formula	space group	theory	splitting of the conduction edge between the spins by G0W0 from HSE06 with spin-orbit coupling [eV]	band gap by G0W0 from HSE06 with spin-orbit coupling [eV]	margin from the conduction edge up to the lowest empty d level by G0W0 from HSE06 with spin-orbit coupling [eV]
Ni5O6	C2/m	spin-polarised G₀W₀@HSE06 (with PBE+U's spin-orbit coupling added)	0.20	1.82	0.00
Ni(ClO4)2	R-3	spin-polarised G₀W₀@HSE06 (with PBE+U's spin-orbit coupling added)	1.76	7.61	0.00